With revTPSS, we obtain for Re4CoNiSn6 in Immm, #71 (remark: doubtful: it includes the strain energy of another functional's geometry) an energy of mixing from Re2CoSn3 and Re2NiSn3 in the Cmmm structure of -6.411 meV/atom.